Compound	Space group	System	Theory	Elastic strain energy [meV/atom]	Average in-plane normal stress (+ tensile, − compressive) [GPa]
ordered Rh5Sn0.5Ge2.5	#6	under biaxial strain of -1.5% in the (001) plane	PET-OMat-S (machine-learned potential)	4.274	-3.097
Al4RhScSn	#123	under biaxial strain of +0.5% in the (100) plane	SevenNet-l3i5 (machine-learned potential)	0.490	0.832
CdPb3SSe3	#99	(001) biaxial strain, ε∥ = +1%, ε⊥ = 0	WC	2.520	1.446
Ca4O5S3Sn2	#6	under biaxial strain of +0.5% in the (001) plane	r2SCAN	0.327	0.769